Simulation summary

1. ScAg2(110) (space group No. 139): PET-MAD, on structures that it relaxed and DFT didn't (remark: on (110), with the saddle 0.52 eV below the gas) barrier to splitting gaseous H2O by a learned potential, which relaxed the structures 0.00 eV